| formula | space group | case | functional | result |
|---|---|---|---|---|
| Li₉Si₂Ge | Immm | - | MACE-MPA-0 (machine-learned potential) | bulk elastic modulus 31 GPa |
| ordered MgS₀.₅Se₀.₅ (1 1 0) | I4̄2d | film thickness 12.3 Å | PBEsol+D3(BJ) | surface energy per unit area 0.79 J/m^2 |
| K4IBrCl2F4 | Amm2 | - | DFT-PBEsol | electron effective mass m* 1.11 m_e |
| intermetallic BaMg₂AgGa | I4mm | point defect La_Ba, 1 in every 5 substituted | DFT-PBEsol | substitutional energy -0.20 eV |
| intermetallic Au₇Ag₂In₂ | C2/m | neutral point defect Ag_Au (10-fold site), supercell of 33 atoms | HISS | DOS within ~0.4 eV of EF 0.258 states/eV per atom |
| intermetallic Ba₃LaAg₄ | P4/mmm | - | optB88-vdW | DOS within ~0.2 eV of EF 0.965 states/eV per atom |
| barium titanium sulfide (BaTiS₄) | C2/c | (0 0 1) slab, film thickness 11.1 Å | DFT-HSE06 | ionization potential (IP) 5.77 eV |
| Y5Te | P4/mmm | - | DFT (LDA) | DOS within ~0.4 eV of EF 1.413 states/eV per atom |